When a neutral C interstitial in MgLaSn (P4/nmm) (24-atom cell) is calculated with r²SCAN+rVV10, the N(E) within ~0.4 eV of EF is 0.559 states/eV per atom.